Simulation summary

crystal, symmetry, case, method, result
tetragonal ordered Mg₀.₆Zn₀.₄Se, No. 119, "+3% uniaxial strain along [110], other dimensions held", TM, E(ε) − E(0) 4.706 meV per atom; uniaxial stress σ (positive in tension) 2.121 GPa
trigonal GaAl₃As₂Sb₂, No. 156, +2.25% shear strain between [0001] and [11-20], PBEsol, E(ε) − E(0) 1.043 meV per atom; shear stress 0.576 GPa
trigonal WMo₂S₅Te, No. 156, +1% biaxial strain in the (0001) plane, r²SCAN+D3(BJ), E(ε) − E(0) 2.945 meV per atom; average in-plane stress (σxx + σyy)/2 (tensile > 0) 2.453 GPa
cubic CaAgRhH₆, No. 216, "+1.5% uniaxial strain along [001], other dimensions held", vdW-DF2, E(ε) − E(0) 0.391 meV per atom; uniaxial stress σ (positive in tension) 1.157 GPa